[optB88-vdW//rev-vdW-DF2] reaction TiBr4* + Al* → TiBr3* + AlBr* on Al-terminated γ-TiAl(110) precovered with 17.5 Al per nm², periodic surface cell of 1.37 square nanometres (remark: the same calculation in rev-vdW-DF2 missed its lab check on clean surfaces' barriers): E_act vs. separately adsorbed reactants = 0.39 eV, TS energy shift, covered minus clean surface, gas-referenced = 0.87 eV
[RPBE//rev-vdW-DF2] the reaction Co(iPr-amd)2(g) + 2 SiHCl3(g) → CoSi(s) + 2 CH3CH(CH3)NC(CH3)NC(CH3)CH3(g) + SiCl4(g) + H2(g) + 2 HCl(g), iPr-amd: N,N'-diisopropylacetamidinate (remark: this method missed its lab check, putting depositions too far uphill): electronic energy change of the reaction, ΔE = 0.61 eV, Gibbs free energy change at 200 °C for gaseous reactants and products each at 1 bar = -1.89 eV, Gibbs free energy change at 300 °C for gaseous reactants and products each at 1 bar = -2.34 eV, Gibbs free energy change at 400 °C for gaseous reactants and products each at 1 bar = -2.79 eV
[LC-ωPBE-D3(BJ)/SMD//B3LYP-D4] cleavage of the Si–O bond by aqueous F⁻ in the SiF₃-OSiH₃ cluster model of SiO₂, explicit solvation by 6 further H2O, 1 mol dm⁻³ etchant, by an associative mechanism (remark: this method missed its lab check): product-complex free energy at 25 °C, referenced to the free reactants = -29.2 kJ/mol
[PBEsol ΔSCF on HSE06 geometries] o-Hf₀.₅Zr₀.₅O₂(100) on a-SiO₂, Si atom (bonded to 3 O at 1.63 Å and 1 Si at 2.39 Å; 1.4 Å from the defect's centre; 3.3 Å into the amorphous SiO2 from the interface) at an O vacancy (charge 0; 3.0 Å into the amorphous SiO2 from the interface) in a stack (remark: atoms' shifts narrowly missed their lab check; one small model of the interface; the alloy is an ordered stand-in; the frozen core made Si's shifts 12% too large in test molecules): Si 2p CLS vs. mean BE inside defect-free a-SiO₂ = -0.80 eV, initial-state term of the Si 2p XPS chemical shift, measured from the mean peak position within the amorphous SiO₂ layer of the model without the defect = -0.23 eV, Si 2p binding energy shift arising from final-state effects, relative to the average line inside the amorphous SiO₂ in the absence of the defect = -0.57 eV
[r2SCAN] N-doped ZnSe (F-43m, 3.4×10²⁰ cm⁻³, 1.56% of Se sites substituted), periodic neutral impurities, r2SCAN lattice of the undoped host, spin-orbit coupling neglected (remark: not checked against measurements): doped-to-undoped band velocity ratio at the Fermi surface, corrected for supercell band folding = 0.96, spectral weight of the unfolded band at the Fermi surface = 96 %, fraction of the band's weight on nitrogen at the Fermi surface = 2.0 %, replaced-atom character of the undoped band at the Fermi surface = 1.2 %
[rev-vdW-DF2] reaction RhCl3* → RhCl2* + Cl* on Si-terminated MnP-type RhSi(011) (axes b < a < c) precovered with 7.6 CH3 per nm², periodic surface cell of 1.58 square nanometres (remark: the layer rearranges into a higher form than its reference, and a lower one may exist; the search may have missed a lower arrangement of the layer): rhodium-chlorine distance in the activated complex (bond being broken) = 2.93 Å, abs(ν_imag) at the TS, rigid slab = 51 1/cm, net adsorbate charge at the transition state from Bader analysis = -1.40 e, ZPE difference between transition state and initial state = -0.01 eV
[HSE06 on r2SCAN geometries] InP (indium monophosphide) in No. 216, interstitial Be at the core of the 30° Shockley partial dislocation with P core atoms, Burgers vector 1/6⟨112⟩, line along ⟨110⟩, glide plane (111), core structure: glide set, with its core atoms paired along the line, one defect per 16.7 Å of line (remark: the same calculation in r2SCAN missed its lab check in Si): defect–dislocation binding energy at midgap EF, q = 0 at the core and q = +2 in the bulk, positive for attraction = 1.57 eV
[HSE06 ΔSCF on r2SCAN+rVV10 geometries] surface-fluorinated (1̄11)-oriented monoclinic HfO₂ (fluorine areal density 18.3 nm⁻²), C atom (bonded to H, 2 C and Mg; C-C 1.39 to 1.49 Å, C-Mg 2.28 Å) of intact adsorbed MgCp2, at a coverage of 0.76/nm² (remark: not checked against measurements; the surface is metastable, as it has a lower form; partly dissociated, with a bond stretched by over 18%; a bond of the surface opens): shift in carbon 1s binding energy from that of carbon bonded to H, 2 C and Mg in gaseous bis(cyclopentadienyl)magnesium = 1.12 eV
[r2SCAN-D4//ωB97X-D3(BJ)] gas-phase protolysis of Co(acac)2 by CH₃OH to Co(CH₃O)(acac) + Hacac, Hacac: acetylacetone (enol), acac: acetylacetonate (remark: the same calculation in ωB97M-V missed its lab check on transition metals' reaction enthalpies): ΔrH(298 K) = 109.1 kJ/mol
[LAK on r2SCAN geometries] amorphous 2:1:2 indium-gallium-zinc oxide, Zn atom (with a share of the trapped electrons; neighbours O at 1.97, 2.03 and 2.11 Å; nearest metal In at 2.71 Å; 2.46 Å from the defect) at an O vacancy holding one H (charge -1; as H on metal; the missing O was bonded to 1 Ga and 3 Zn; nearest metals Zn at 1.7 Å, Ga at 2.1 Å, Zn at 2.5 Å, Zn at 2.8 Å and In at 2.8 Å) (remark: such values missed their lab check; a learned potential made the glass; it may ionize in a larger cell; metals trap two of the electrons, and in HSE06 such forms are almost never as stable as charge +1): zinc-67 quadrupolar coupling C_Q = 35.1 MHz, asymmetry parameter of the nuclear quadrupole interaction = 0.38
[DD-RSH-CAM] ordered AlSb₀.₅As₀.₅ in No. 115, Mg substituting for Al (MgAl), ordered alloy (remark: a further charge may be stable; this method missed its lab check): highest thermodynamically stable charge state = 0.00 e, q_min (lowest stable charge state) = -1 e
[LDA on rescaled PBEsol geometries] Ru (elemental ruthenium) in No. 194, cobalt impurity atom on the (0001) facet, Co replacing one surface-layer Ru atom every 8.1 Å along the foot of the close-packed, square-faceted A step, on unreconstructed vicinal (011̄9) with alternating A and B steps an average of 10.5 Å apart: Co site moment, m(Co) = 0.0 μB
[HISS] 4H-carborundum in No. 186, C–O complex (Cᵢ–Oᵢ), spin state with total moment 0 μB for defect charge 0 and 1 μB for defect charge -1, metastable form of the defect at charge 0 (remark: such values missed their lab check): ΔE_rel at q = 0, initial geometry q = -1 = 0.54 eV, S (q = 0, from the q = -1 geometry) = 6.7, ħΩ (charge 0, 0/-1 configuration coordinate) = 75 meV, ΔE_rel at q = -1, initial geometry q = 0 = 0.56 eV, S (q = -1, from the q = 0 geometry) = 6.7, ħΩ (charge -1, 0/-1 configuration coordinate) = 80 meV
[r2SCAN with half a core hole] amorphous 2:1:3 indium-gallium-zinc oxide, O atom (neighbours Zn at 2.00 Å (which has 4 O), In at 2.09 Å (5 O), In at 2.10 Å (5 O), Zn at 2.14 Å (5 O)), non-defective cell, melt-quench realization 7, spectrum broadened by 1 eV, photon energies calibrated using the experimental ZnO peak (remark: such values missed their lab check; a learned potential made the glass): onset energy of the oxygen K-edge NEXAFS spectrum at the 0.25 Mb level = 531.54 eV, E_centroid (O K-edge XAS, 528–548 eV) = 538.60 eV, energy position of peak 1 of 3 in the O K-edge X-ray absorption near-edge structure = 533.5 eV, O K-edge absorption peak energy (2nd of 3 peaks) = 537.7 eV, position of the 3rd of 3 oxygen K-edge X-ray absorption peaks = 542.0 eV
[PBE0-D3(BJ)//ωB97X-D3(BJ)] reactant complex (RC) of the protolysis ScCl₂I(g) + HI(g) → ScClI₂(g) + HCl(g), multiplicity: singlet (remark: not checked against measurements): H_rel (298 K, separated reactants as zero) = -59.1 kJ/mol
[r2SCAN] amorphous 1:1:2 indium-gallium-zinc oxide, O atom (neighbours Zn at 1.87 Å (which has 3 O), Zn at 1.96 Å (4 O), Zn at 1.97 Å (5 O), In at 2.26 Å (5 O); 2.96 Å from the defect) at an O vacancy (charge +2; the missing O was bonded to 1 Ga and 2 Zn; nearest metals Zn at 2.4 Å, Zn at 2.5 Å, Ga at 3.0 Å, Zn at 3.1 Å and Ga at 3.3 Å) (remark: such values missed their lab check; a learned potential made the glass): C_Q (e²qQ/h) of ¹⁷O = 2.41 MHz, asymmetry parameter of the nuclear quadrupole interaction = 0.58
[r2SCAN] In₂O₃ with an amorphous structure, O atom (bonded to 4 In; 3.97 Å from the defect) at interstitial H (charge +1; as a hydroxyl; nearest metals In at 2.6 Å, In at 2.7 Å, In at 2.7 Å, In at 2.9 Å and In at 2.9 Å) (remark: such values missed their lab check; a learned potential made the glass): C_Q (e²qQ/h) of ¹⁷O = -1.17 MHz, asymmetry parameter of the nuclear quadrupole interaction = 0.85
[RPBE-D3(0) on r2SCAN+rVV10 geometries] one C atom on free-standing monolayer 1H-MoS2 with two S vacancies, one in each face and as close as they can be (remark: barely checked against measurements): binding energy Eb at the lowest-energy site (with respect to the isolated atom, positive for binding) = 7.71 eV
[r2SCAN] In-Zn-O in the amorphous phase (In:Zn at. ratio 1:2), Zn atom (bonded to 4 O; 3.80 Å from the defect) at an O vacancy holding one H (charge -1; as H on metal; the missing O was bonded to 3 Zn; nearest metals Zn at 1.7 Å, Zn at 1.7 Å, Zn at 2.8 Å, Zn at 3.1 Å and In at 3.1 Å) (remark: not checked against measurements; a learned potential made the glass; it may ionize in a larger cell; metals trap two of the electrons, and in HSE06 such forms are almost never as stable as charge +1; includes a lasting rearrangement of the glass; without the cell's charged background, about 0.2 eV higher per unit of positive charge; with the core hole its sign may differ): initial-state Zn 1s core-level binding energy shift relative to the Zn average in the defect-free film = 0.01 eV, ΔEB(Zn 1s, initial state) with respect to the same site in the defect-free cell = -0.03 eV
[HSE06 on r2SCAN geometries] In-Ga-O in the amorphous phase (In:Ga at. ratio 1:1), O atom (bonded to 1 In and 3 Ga; 2.87 Å from the defect) at an O vacancy with one H 2.4 Å away (charge -1; as H on metal; the missing O was bonded to 1 In and 2 Ga; the metals nearest to the vacant site are Ga at 1.3 Å, In at 1.9 Å, Ga at 2.2 Å, Ga at 3.6 Å and In at 3.6 Å) (remark: such values missed their lab check; a learned potential made the glass; metals trap two of the electrons, and in HSE06 such forms are almost never as stable as charge +1): C_Q (e²qQ/h) of ¹⁷O = 4.14 MHz
[r2SCAN-D4/SMD//B3LYP-D4] cleavage of the Ge–Si bond by aqueous F⁻ in the Ge(OH)F₂-SiH₃ cluster model of SiGe, explicit solvation by 3 further H2O, 1 mol dm⁻³ etchant, by an associative mechanism (remark: this method missed its lab check; ωB97M-V's barriers for Ge and SiGe are far above those from measured etch rates): activation free energy at 25 °C (largest rise from the reactants or any earlier minimum) = 141.2 kJ/mol, common logarithm of the transition-state theory (TST) rate per bond per second in 1 molar etchant at 25 °C = -11.9
[r2SCAN] amorphous 1:3:6 indium-gallium-zinc oxide, Zn atom (bonded to 4 O; 3.16 Å from the defect) at an O vacancy with one H 2.5 Å away (charge -1; as H on metal; the missing O was bonded to 1 Ga and 2 Zn; the metals nearest to the vacant site are Zn at 1.3 Å, Ga at 1.7 Å, Ga at 2.8 Å, Zn at 2.9 Å and Zn at 3.4 Å) (remark: not checked against measurements; a learned potential made the glass; metals trap two of the electrons, and in HSE06 such forms are almost never as stable as charge +1; without the cell's charged background, about 0.2 eV higher per unit of positive charge; with the core hole its sign may differ): initial-state Zn 1s core-level binding energy shift relative to the Zn average in the defect-free film = 0.03 eV, ΔEB(Zn 1s, initial state) with respect to the same site in the defect-free cell = 0.07 eV
[LAK on r2SCAN geometries] Cd-doped AlSb (F-43m, 5.4×10²⁰ cm⁻³, 3.12% of Al sites substituted), periodic dopant array, charge state q = 0, cell fixed to the undoped r2SCAN+rVV10 lattice, no SOC (remark: not checked against measurements): distance of EF below the VB edge = 0.160 eV, distance of the Fermi level below the bottom of the conduction band = 1.730 eV
[RPBE ΔSCF on r2SCAN+rVV10 geometries] clean C54-TiSi₂(001), F atom (bonded to Si and Ti of the surface) of reacted SF4 (split into S (on Si and Ti), 3 × F (on Ti) and F (on Si and Ti)), at a coverage of 0.64/nm² (remark: its lab check passed, but had no case like this; the thin slab distorts; the surface is metastable, as it has a lower form; other products may be lower): F 1s binding energy (referenced to the Fermi level, calibrated to one measured line) = 685.06 eV
[r2SCAN] tetragonal (P42/nmc) ZrO2 with Ba on 6.25% of the cation sites and Nb on 12.5% of the cation sites, stress-free, one quasi-random Zr26Nb4Ba2O64 cell (remark: not checked against measurements; the tetragonal cell is distorted, and is tetragonal only on average; the cell is held, and may deform if free): mean high-frequency relative permittivity = 5.03
[rev-vdW-DF2] solid Zr(C6H10NO)2(NEt2)2 (C6H10NO has SMILES CN=C(C)C=C(C)[O-]), 2 formula units per primitive cell of the C2/c molecular crystal (remark: this method missed its lab check on differences between like compounds): vibrational zero-point energy of the vapour relative to the solid = -3.5 kJ/mol
[DD-PBE0 on HSE06 geometries] hexagonal La2O3 in P-3m1, Cu on La's site, charge +1, spin 1/2, about C1 symmetry, nucleus: La with 7 O at 2.26 to 2.80 Å, 2.75 Å from the atom with the most spin (remark: a lower, rearranged state exists): atomic spin population (Voronoi partitioning) = -0.005 electrons
[r2SCAN] Ti₂AlN in No. 194, B at a vacancy trap on the Ti sublattice, B surrounded by 4 Al and 5 Ti, one Al atom transferred from the Al to the Ti sublattice: smallest ħω of the three localized B modes in a rigid host lattice = 28 meV, B LVM energy (middle of 3 modes, fixed host) = 32 meV, highest vibrational mode energy ħω of B (host atoms fixed) = 34 meV
[transition-state theory with Eckart tunneling on PBE0-D3(BJ)//ωB97X-D3(BJ)] gas-phase formation of Ta(NH₂NH)(CH₃)₃Cl and HCl from Ta(CH₃)₃Cl₂ and N₂H₄ by protonolysis (remark: the same calculation in ωB97M-V missed its lab check on rates; one step's saddle wasn't found in DFT): log₁₀ of the rate coefficient in cm³ molecule⁻¹ s⁻¹ at 100 °C in the high-pressure limit = -13.8, log₁₀ of the rate coefficient in cm³ molecule⁻¹ s⁻¹ at 200 °C in the high-pressure limit = -13.8, log₁₀ of the rate coefficient in cm³ molecule⁻¹ s⁻¹ at 300 °C in the high-pressure limit = -13.9, log₁₀ of the rate coefficient in cm³ molecule⁻¹ s⁻¹ at 400 °C in the high-pressure limit = -13.9
[rev-vdW-DF2] BH₃* → BH₂* + H* step on an Rh(111) slab with 2.5 Me-amd per nm² already adsorbed, 1.57 nm² cell, Me-amd: N,N'-dimethylacetamidinate (remark: this method missed its lab check on clean surfaces' barriers; the clean surface's cell may differ in width): TS energy shift, covered minus clean surface, gas-referenced = 0.03 eV
[r2SCAN] Si (elemental silicon) in No. 194, hexagonal-diamond structure, in tension along [10-10], other stresses relaxed: d(Si–Si) (most elongated Si–Si bond, tensile strain ε = 27.5%) = 2.818 Å
[HSE06 ΔSCF on r2SCAN+rVV10 geometries] clean (101̄0)-oriented GaN surface, surface N atom (bonded to 3 Ga, and to Ti of the adsorbate; 0.1 Å below the adsorbate-free surface's top heavy atom; one of 2 alike) beside intact adsorbed TiCl4, at a coverage of 1.01/nm² (remark: its lab check passed, but had no case like this; partly dissociated, with a bond stretched by over 18%): N 1s BE (vs. E_vac of the adsorbate-free surface, one-point calibration to experiment) = 401.94 eV, N 1s chemical shift referenced to the substrate's own N 1s line = 0.15 eV